Computed values

According to vdW-DF-cx, rhombohedral Ag4Sn (R-3m) has a magnetization M of 0.0 Bohr magnetons per atom.
According to HSE06, triclinic KLaCu2B2S6 (P1) has a magnetization M of 0.0 Bohr magnetons per atom.
At the r2SCAN level, monoclinic Au2SbAsTe2 (P21/c) shows a magnetization M of 0.0 Bohr magnetons per atom.
According to r2SCAN, monoclinic Y2ZrN3 (C2/m) has a magnetization M of 0.0 Bohr magnetons per atom.
At the r2SCAN level, triclinic KNa4LiAlAs3 (P-1) shows a magnetization M of 0.0 Bohr magnetons per atom.
According to r2SCAN, rhombohedral Li5Pd4Pt (R-3m) has a magnetization M of 0.0 Bohr magnetons per atom.
At the r2SCAN level, AlHf7N8 (P3m1) shows a magnetization M of 0.0 Bohr magnetons per atom.
At the r2SCAN+rVV10 level, YBr2 (I4/mmm) shows a magnetization M of 0.0 Bohr magnetons per atom.
At the r2SCAN level, rhombohedral CaSn2(OH)6 (R-3) shows a magnetization M of 0.0 Bohr magnetons per atom.
At the r2SCAN level, Li2O2 (P21/c) shows a magnetization M of 0.0 Bohr magnetons per atom.
At the r2SCAN level, double perovskite Ca2MgIrO6 shows a magnetization M of 0.0 Bohr magnetons per atom.
At the r2SCAN+D4 level, triclinic TaNbO2I4 (P1) shows a magnetization M of 0.0 Bohr magnetons per atom.
At the r2SCAN level, tetragonal HfAl2Si (I4/mmm) shows a magnetization M of 0.0 Bohr magnetons per atom.
According to r2SCAN+rVV10, Cu3Cd6In3Sn2S14 (P1) has a magnetization M of 0.0 Bohr magnetons per atom.
At the r2SCAN level, Hf6Fe23 (Fm-3m) shows a magnetization M of 1.7 Bohr magnetons per atom.
At the r2SCAN level, Ir2FeSn (I4/mmm) shows a magnetization M of 1.0 Bohr magnetons per atom.
According to r2SCAN, cubic Si (Ia-3) has a magnetization M of 0.0 Bohr magnetons per atom.
At the r2SCAN level, hexagonal HfH3 (P63/mmc) shows a magnetization M of 0.0 Bohr magnetons per atom.
At the r2SCAN+U level, rhombohedral MgMnAl2O6 (R3) (remark: the magnetic order is undecided) shows a magnetization M of 0.3 Bohr magnetons per atom.
According to HSE06, monoclinic BaC2O5 (Pc) has a magnetization M of 0.0 Bohr magnetons per atom.
According to r2SCAN, BeGeN2 (Pmc21) has a magnetization M of 0.0 Bohr magnetons per atom.
According to r2SCAN, cubic Ta4ZnGaC (F-43m) has a magnetization M of 0.0 Bohr magnetons per atom.
At the r2SCAN level, rhombohedral HfTa2C2 (R-3m) shows a magnetization M of 0.0 Bohr magnetons per atom.
At the r2SCAN level, orthorhombic K2Co4AsTe3 (Amm2) shows a magnetization M of 0.0 Bohr magnetons per atom.